Simulation summary

PET-MAD-S 1.6 (machine-learned potential) gives trigonal ZnBeSe2 [P3m1] an atomic volume of 20.0 Å^3/atom.